First-principles data

unsupported (110) nanosheet comprising 8 cationic layers of m-HfO2 (P21/c), H2O uptake: 3 per 38 Å² per face; r2SCAN+rVV10 (remark: not checked against measurements); mean cation Bader charge in cation layer 1 (counted from the surface, mean of both faces) 2.67 e; mean cation Bader charge in cation layer 2 (counted from the surface, mean of both faces) 2.66 e; mean cation Bader charge in cation layer 3 (counted from the surface, mean of both faces) 2.66 e; mean cation Bader charge in cation layer 4 (counted from the surface, mean of both faces) 2.66 e
free-standing (201) slab of antipolar orthorhombic (Pbca) ZrO2 with 8 cation layers, Miller indices referred to a 10.1 × 5.3 × 5.1 Å cell, clean surface; r2SCAN+rVV10 (remark: not checked against measurements); mean cation Bader charge in cation layer 1 (counted from the surface, mean of both faces) 2.60 e; mean cation Bader charge in cation layer 2 (counted from the surface, mean of both faces) 2.66 e; mean cation Bader charge in cation layer 3 (counted from the surface, mean of both faces) 2.67 e; mean cation Bader charge in cation layer 4 (counted from the surface, mean of both faces) 2.68 e